AuInSb2 (P4/mmm, No. 123) | N12 | volume 24 Å³/atom
MgNiO2 (P4/mmm, No. 123) | SOGGA (remark: doubtful) | lowest optical phonon at the zone centre (negative if imaginary) 209.8 cm⁻¹